{"formula": "TaNb3C4", "sg": "Pm-3m", "xc": "GGA-PBEsol", "average DOS within approximately ±0.4 eV of the Fermi level [states/eV per atom]": 0.349}